Calculated properties

Q: What does PBEsol+DMFT give for AgNiCo2 (I4/mmm)?
A: The maximum dynamically screened moment of a d shell in the paramagnetic state is 1.454 μB, the max. d-shell μ_inst is 1.798 μB and the quasiparticle mass renormalization is 5.614.

Task: estimate the DFT (LDA) result for Ti5Sc3N8 (R-3m).
Answer: density of states within about 0.4 eV of the Fermi energy 0.355 states/eV per atom

Task: estimate the DFT (PBEsol) result for the Mn(Ni) defect in NiRh2YB (P2/m) (substitution level 1/6).
Answer: density of states within about 0.4 eV of the Fermi energy 0.250 states/eV per atom, spin polarisation near the Fermi level -34.21 %, total spin magnetic moment of the cell 2.811 μB and maximum local spin moment 2.313 μB

Task: estimate the hybrid DFT (HSE06) result for Cu6TiY (Pmm2).
Answer: theoretical VBM–CBM gap 0.0 eV

Task: estimate the BEEF-vdW result for a (001) slab of NaSbS2 (thickness of about 11 Å, with substitution of the outermost Na by Ag).
Answer: ionisation energy 5.3 eV

Task: estimate the DFT (r2SCAN) result for a sheet of SbTeCl (remark: doubtful).
Answer: ionisation energy 5.7 eV

Task: estimate the CAM-B3LYP result for Os2W3MoTe8 (P1).
Answer: theoretical VBM–CBM gap 3.1 eV

Q: What does HSE06+D3 give for a sheet of Pb2CdI6 (P-31m) (1 layer)?
A: The ionisation energy is 6.8 eV.

Q: What does DFT (PBEsol) give for a (110)-oriented Al5PtCo4 surface (P4/mmm) (thickness t = 7.9 Å)?
A: The average distance from each atom to its closest neighbor is 2.441 angstrom, the height difference between the highest and lowest nuclei in the film is 6.333 angstrom and the smallest interatomic separation is 2.370 angstrom.

Q: What does mBEEF give for the (100) surface of LaRhGa (P4/nmm) (10.7 Å film) (remark: doubtful: it includes the strain energy of another functional's geometry)?
A: The E_surf is 1.0 J m-2.

Task: estimate the hybrid DFT (HSE06) result for the Nb(Ti) defect in SnV2Ti (P42/mmc) (12.5% Nb-doped) (remark: doubtful: the cells may differ in a second way, such as a distortion that only some of them made, so their differences needn't come from the stated change).
Answer: density of states within about 0.4 eV of the Fermi energy 0.829 states/eV per atom

Q: What does r2SCAN+rVV10 give for a two-dimensional crystal of VMoSeTe3 (C2/m) (1-layer slab)?
A: The magnetization M is 0.2 Bohr magnetons per atom.

Task: estimate the PET-MAD-S 1.6+D3(BJ) (machine-learned potential) result for GaS (Cm).
Answer: bulk modulus B0 37 GPa
In the lab, GaS (P63/mmc) shows a bulk modulus of 37 GPa.

Q: What does DFT (r2SCAN) give for a (010)-oriented β-CdUO4 surface (thickness t = 10.6 Å)?
A: The electron affinity (EA) is 4.9 eV.

Q: What does DFT (LDA) give for a two-dimensional crystal of TiHf2S5Se (Cm) (3 monolayers)?
A: The theoretical VBM–CBM gap is 0.3 eV.

Task: estimate the hybrid DFT (HSE06) result for the Zn(V) defect in A15 CoV3 (substitution level 1/24).
Answer: density of states within about 0.4 eV of the Fermi energy 0.472 states/eV per atom

Q: What does DFT (PBEsol) give for a (100)-oriented In2La4O surface (I4/mmm) (thickness t = 7.3 Å)?
A: The work function is 2.8 eV.

Task: estimate the DFT (r2SCAN) result for the Se(C) defect (site 4 of 4) in 8H-SiC (12.5% Se-doped).
Answer: ⟨d⟩ from the doped site to its 4 NNs 2.877 angstrom and change in cell volume per atom 15.61 %

Q: What does optB88-vdW give for a (010) slab of Rh3ScY2 (t_film ≈ 14 Å, surface ∥ parent {110}_cubic, outermost Rh → Pt)?
A: The theoretical VBM–CBM gap is 0.0 eV.

Task: estimate the HISS result for a (11-20)-oriented Al3RhS6 surface (R-3) (thickness t = 12.0 Å).
Answer: ionisation energy 7.5 eV

Task: estimate the DFT (PBEsol) result for a neutral H interstitial in La5Sb3Br (P63/mcm) (36-atom cell, from the pure elements).
Answer: ΔEf -0.2 eV

Q: What does MACE-MPA-0 (machine-learned potential) give for Ag3MnSe4 (I-42m)?
A: The average volume per atom is 26 Å³/atom.

Q: What does DFT (r2SCAN) give for the Lu(Hf) defect in Hf2Si (I4/mcm) (substitution level 1/16)?
A: The a is 6.586 angstrom, the unit-cell parameter c is 5.183 angstrom, the ⟨d⟩ from the doped site to its 15 NNs is 3.198 angstrom and the change in cell volume per atom is 1.110 %.

Q: What does vdW-DF3-opt2 give for the neutral V(Ni) defect (next to 2 Ni and 6 Sn) in Sn4Ni3 (R-3m) (28-atom supercell)?
A: The density of states within about 0.4 eV of the Fermi energy is 0.426 states/eV per atom.

Task: estimate the hybrid DFT (HSE06) result for Co2CaAs2 (P4/nmm).
Answer: magnetization M 0.4 Bohr magnetons per atom

Q: What does DFT (PBEsol) give for Mg2Cd3SSe4 (R3m)?
A: The C13 is 35.90 GPa, the C33 is 81.32 GPa, the C44 is 13.36 GPa, the Voigt-Reuss-Hill Poisson ratio ν_VRH is 0.362, the longitudinal wave velocity of the polycrystalline aggregate is 3.969 km s⁻¹ and the shear sound speed (polycrystalline) is 1.845 km s⁻¹.

Task: estimate the DFT (LDA) result for the Sn(Zn) defect in B1 ZnO (substitution level 1/27) (remark: doubtful: it includes the strain energy of another functional's geometry).
Answer: substitution energy E_sub 2.1 eV

Q: What does hybrid DFT (HSE06) give for a (10-10)-oriented SnCuCa surface (P-62m) (thickness t = 12.7 Å)?
A: The density of states within about 0.2 eV of the Fermi energy is 0.422 states/eV per atom.

Task: estimate the DFT (r2SCAN) result for a (001)-oriented InCaSrN surface (Cmcm) (thickness t = 4.9 Å).
Answer: average distance from each atom to its closest neighbor 2.485 angstrom, height difference between the highest and lowest nuclei in the film 2.841 angstrom and smallest interatomic separation 2.331 angstrom

Q: What does MACE-MPA-0 (machine-learned potential) give for Y2Sc2CSn2 (I4/mmm)?
A: The formation energy from the elements is -0.9 eV/atom.

Task: estimate the DFT (r2SCAN) result for the (110) surface of Ta3Nb4 (I4/mmm) (4.6 Å film).
Answer: work function 4.5 eV

Task: estimate the HISS result for ScZr3Sn2 (P-4m2).
Answer: density of states within about 0.4 eV of the Fermi energy 0.598 states/eV per atom